At the DD-PBE0 on HSE06 geometries level, W replacing Hf in monoclinic hafnium(IV) oxide (charge +1, spin 1/2, about C1 symmetry, nucleus: Hf with 7 O at 2.03 to 2.23 Å, 3.92 Å from the atom with the most spin) (remark: hardly checked against measurements for such a metal; the isotropic part lacks core polarization) shows a ¹⁷⁷Hf isotropic hyperfine parameter a_iso of 5.67 MHz and an axial part (A∥ − A_iso)/2 of the ¹⁷⁷Hf hyperfine tensor of 0.36 MHz.